First-principles data

Compound & Case & Theory & Remark & Result \\
\hline
Ru (0001), bare & reaction Hf(NMe2)4 → C8H23HfN4* + H* (by C-H scission; Hf(NMe2)4 = tetrakis(dimethylamido)hafnium) at a full inhibitor layer of benzenethiol (bound by PhSH → C6H5* + S* + ½ H2; 1.9 per nm²), 1.57 nm² supercell, gas pressure 10 Pa & transition-state theory on rev-vdW-DF2//r2SCAN+rVV10 & not checked against measurements; the inhibitors move aside, over an unknown barrier; with estimated vibrations & Arrhenius activation energy for reaction from the adsorbed state (250 °C) 1.12 eV; log10 k_fwd (k_fwd in s⁻¹, adsorbed reactant) at 250 °C -2.2; log10 of the backward rate constant (s⁻¹) at 250 °C 5.3; log10 of the probability of reaction per gas-surface collision at 250 °C -15.2 \\
a-In–Ga–Zn–O with cation ratio In:Ga:Zn = 1:1:2 & O atom (bonded to 1 Ga and 2 Zn at 1.84 to 1.94 Å) (the lower in coupling of 2 such), non-defective cell, melt-quench realization 6 & r2SCAN with semicore states & such values missed their lab check; a learned potential made the glass; the sign means little, as η is near 1 & ¹⁷O quadrupole coupling C_Q (eQV_zz/h) 4.59 MHz \\
gaseous SF3 & name: sulfur trifluoride & r2SCAN-D4//ωB97X-D3(BJ) & - & adiabatic ionization energy 8.51 eV \\
dissociative electron capture by gaseous MoCl₂Br to give MoClBr + Cl⁻ & - & CCSD(T)//ωB97X-D3(BJ) & not checked against measurements & thermochemical threshold at 0 K 0.39 eV \\
β-Si3N4(0001) with 6.0 NH2 and 6.0 NH per nm² & band of the N-H stretch of hydrogen-bonded NH bonded to two Si (one mode per cell) at the reacting site after the step N-H* + SiMe3Cl → N-SiMe3* + HCl, 1.5 nm² cell & PBEsol & not checked against measurements; the product may have lower forms & per-cell infrared absorption intensity for light polarized normal to the surface 78 km/mol \\
gas-phase ion-pair formation e⁻ + GaH(NEtMe) → GaH⁻ + NEtMe⁺ (rearranged) + e⁻ & - & ωB97M-V//ωB97X-D3(BJ) & not checked against measurements & thermochemical threshold at 0 K 6.65 eV \\
gas-phase dissociative ionization e⁻ + Si(allyl)F3 → Si(allyl)F2⁺ + F + 2 e⁻ & - & r2SCAN-D4//ωB97X-D3(BJ) & not checked against measurements & thermochemical threshold at 0 K 14.10 eV \\
the gas-phase dissociation SiMe3(StBu) → SiMe2(StBu) + CH3 & - & B2GP-PLYP-D3(BJ)//ωB97X-D3(BJ) & not checked against measurements & ΔE_diss(0 K) 3.72 eV \\